DFT results

rMS-RPBEl gives a 2D sheet of CdI2-type SiS₂ in P3̄m1 (1 layer) an ionization energy of 6.4 eV.
DD-PBE0 predicts that a neutral Se antisite on the S site in ordered BaS₀.₂₅Se₀.₇₅ in R3̄m (32-atom cell) has a calculated widest gap near the Fermi level of 3.304 eV and a calculated gap between filled and empty levels of 3.304 eV.
HSE06 hybrid DFT gives Co₂RhMo in P3m1 a calculated band gap of 0.0 eV.
SevenNet-0 (machine-learned potential) predicts that the (010) face of V₂TiC in Cmcm (4.3 Å film) has a surface energy of 2.4 J/m2.
GGA-PBEsol predicts that Ag₃Pd₄Ta₂ in C2/m has a calculated band gap of 0.0 eV.
rSCAN gives the neutral Al vacancy (next to 6 Al, 2 Au and 2 Pd) in Al₆Au₂Pd in C2/m (45-atom cell, from the pure elements) (remark: doubtful: it includes the strain energy of another functional's geometry) a defect formation energy of 2.1 eV.
HSE06 hybrid DFT predicts that the (11-20) surface of CsLaTe2 in R-3m (7.0 Å film) has a calculated band gap of 1.8 eV.
PET-OMat-S (machine-learned potential) gives Ga₃AlMn₁₆Ti₄ in P4̄3m a shear modulus (Hill average) of 65.02 GPa, a Young's modulus (Hill average) of 174.2 GPa, a highest zone-centre vibration of the computed cell of 376.4 cm⁻¹, a Poisson's ratio (Hill average) of 0.340, a longitudinal speed of sound in a polycrystal of 6.055 km/s and a transverse speed of sound in a polycrystal of 2.982 km/s.
HSE06 hybrid DFT predicts that the (112̄0) face of TlCaSbCl₆ in P312 (7.0 Å film) has an ionization energy of 7.4 eV.
PET-OMat-S+D3(BJ) (machine-learned potential) gives MgAl2Se2Te2 in C2 an energy of formation of -0.7 eV/atom.
PBEsol+DMFT predicts that the (10-10) surface of V2WB6 in P6/mmm (4.5 Å film) has a largest lasting moment of a d shell in the paramagnet of 0.125 μB, a largest instantaneous moment of a d shell of 1.809 μB and a mass enhancement of the quasiparticles of 1.173.
DFT-LDA gives In₂AlPdRhPtZr₃ in Pm a calculated band gap of 0.0 eV.